DFT results

crystal  method  remark  lg(k_fwd/s⁻¹) at 200 °C  lg(k_fwd/s⁻¹) at 300 °C  lg(k_fwd/s⁻¹) at 400 °C  common logarithm of the rate constant of the back reaction in s⁻¹ per site, at 300 °C and unit coverages
the reaction Ta(N(CH3)2)4(NH3)* → Ta(N(CH3)2)4* + NH3* on N-terminated ε-TaN(10-11)  harmonic transition-state theory on r2SCAN+rVV10//rev-vdW-DF2  the same calculation in rev-vdW-DF2 missed its lab check on barriers  9.2  10.0  10.5  -5.9